Ag<sub>3</sub>AlO<sub>3</sub> [#155]; PBEsol; average DOS within approximately ±0.2 eV of the Fermi level: 0.491 states/eV per atom
PdNiSi<sub>2</sub> [#11]; WC; average DOS within approximately ±0.2 eV of the Fermi level: 0.323 states/eV per atom